[r²SCAN ΔSCF on r²SCAN+rVV10 geometries] bare Co(0001), surface Co atom (bonded to 2 H and 9 Co; 0.1 Å above the adsorbate-free surface's top heavy atom) beside reacted H2Se (split into Se (on Co) and 2 × H (on Co)), coverage 1.19 per nm² (remark: its lab check passed, but had no case like this; its calibration, in a metal, may not carry over; other products may be lower; about the mean of a spin-split line): core-level Co 2p3/2 binding energy (from the Fermi level, calibrated to one measured line) = 778.38 eV